SiC [P63mc], wurtzite structure, in shear on (10-10) along [-12-10], other stresses relaxed
functional: RPBE
shear component of the Cauchy stress at an imposed shear strain of 21%: 32.3 GPa
shear component of the Cauchy stress at an imposed shear strain of 24.5%: 34.2 GPa
shear component of the Cauchy stress at an imposed shear strain of 28%: 34.8 GPa
shear component of the Cauchy stress at an imposed shear strain of 31.5%: 34.0 GPa

O2Ti [#136], rutile-type, [001] shear of (010) planes, otherwise stress-free
functional: RPBE
shear component of the Cauchy stress at an imposed shear strain of 1.4%: 1.56 GPa

Ni2Si [Pnma], Co2Si-type structure, axes b < a < c, in shear on (010) along [001], other stresses relaxed
functional: RPBE
shear component of the Cauchy stress at an imposed shear strain of 21%: 5.37 GPa
shear component of the Cauchy stress at an imposed shear strain of 24.5%: 5.02 GPa

NNb [#225], pure shear stress on the (001) plane in the [100] direction
functional: r2SCAN meta-GGA
remark: in r2SCAN the structure is unstable, or nearly so, even before it's strained
shear component of the Cauchy stress at an imposed shear strain of 11.4%: 6.92 GPa
shear component of the Cauchy stress at an imposed shear strain of 11.8%: 6.80 GPa
shear component of the Cauchy stress at an imposed shear strain of 12.2%: 6.57 GPa
shear component of the Cauchy stress at an imposed shear strain of 14%: 5.25 GPa

InP [#216], ordered substitutional alloy with Si occupying 1/8 of the P sites, electrically neutral F-43m cell of In8P7Si, shear loading along [11-2] on (111), fully relaxed apart from the imposed shear
functional: DFT (PBEsol)
shear component of the Cauchy stress at an imposed shear strain of 21%: 3.02 GPa
shear component of the Cauchy stress at an imposed shear strain of 24.5%: 3.31 GPa
shear component of the Cauchy stress at an imposed shear strain of 28%: 3.52 GPa
shear component of the Cauchy stress at an imposed shear strain of 31.5%: 3.67 GPa
shear component of the Cauchy stress at an imposed shear strain of 33.5%: 3.70 GPa
shear component of the Cauchy stress at an imposed shear strain of 35%: 3.68 GPa

RhSi [#198], B20 structure, (001)[010] slip system sheared, remaining stresses relaxed
functional: r2SCAN meta-GGA
shear component of the Cauchy stress at an imposed shear strain of 15.7%: 11.6 GPa
shear component of the Cauchy stress at an imposed shear strain of 17.5%: 11.3 GPa
shear component of the Cauchy stress at an imposed shear strain of 21%: 5.85 GPa

NZr [#225], [1-10] shear on (110) at fixed hydrostatic p = 4 GPa, other σij relaxed, σ and ε taken with respect to the unsheared state at p
functional: r2SCAN meta-GGA
remark: past the first instability in r2SCAN
shear component of the Cauchy stress at an imposed shear strain of 14%: 27.1 GPa
shear component of the Cauchy stress at an imposed shear strain of 17.5%: 28.8 GPa
shear component of the Cauchy stress at an imposed shear strain of 21%: 29.0 GPa
shear component of the Cauchy stress at an imposed shear strain of 24.5%: 27.9 GPa

IrSi [#62], MnP-type, b < a < c, (101)[010] shear, all other stress components relaxed
functional: RPBE
remark: past the first instability in r2SCAN
shear component of the Cauchy stress at an imposed shear strain of 17.5%: 10.2 GPa
shear component of the Cauchy stress at an imposed shear strain of 19.6%: 10.4 GPa
shear component of the Cauchy stress at an imposed shear strain of 21%: 10.3 GPa
shear component of the Cauchy stress at an imposed shear strain of 21.4%: 10.2 GPa
shear component of the Cauchy stress at an imposed shear strain of 21.9%: 7.50 GPa
shear component of the Cauchy stress at an imposed shear strain of 22.8%: 6.69 GPa

Ru [#225], pure shear stress on the (111) plane in the [11-2] direction
functional: RPBE
remark: past the first instability in r2SCAN
shear component of the Cauchy stress at an imposed shear strain of 10.5%: 14.1 GPa
shear component of the Cauchy stress at an imposed shear strain of 14%: 17.8 GPa
shear component of the Cauchy stress at an imposed shear strain of 17.5%: 20.3 GPa
shear component of the Cauchy stress at an imposed shear strain of 21%: 21.4 GPa
shear component of the Cauchy stress at an imposed shear strain of 24.5%: 20.6 GPa

GaN [#216], pure shear stress on the (111) plane in the [1-10] direction
functional: DFT (PBEsol)
shear component of the Cauchy stress at an imposed shear strain of 42%: 14.8 GPa

CoSi2 [Fm-3m], fluorite-type structure, in shear on (110) along [001], other stresses relaxed
functional: DFT (PBEsol)
remark: past the first instability in r2SCAN
shear component of the Cauchy stress at an imposed shear strain of 31.5%: 20.0 GPa
shear component of the Cauchy stress at an imposed shear strain of 33.2%: 20.1 GPa
shear component of the Cauchy stress at an imposed shear strain of 35%: 20.0 GPa
shear component of the Cauchy stress at an imposed shear strain of 38.5%: -6.00 GPa

TiB2 [P6/mmm], AlB2-type structure, in shear on (0001) along [2-1-10], other stresses relaxed
functional: DFT (PBEsol)
shear component of the Cauchy stress at an imposed shear strain of 1.4%: 3.86 GPa
shear component of the Cauchy stress at an imposed shear strain of 3.5%: 9.60 GPa
shear component of the Cauchy stress at an imposed shear strain of 7%: 18.7 GPa
shear component of the Cauchy stress at an imposed shear strain of 10.5%: 27.1 GPa
shear component of the Cauchy stress at an imposed shear strain of 14%: 34.2 GPa
shear component of the Cauchy stress at an imposed shear strain of 17.5%: 40.0 GPa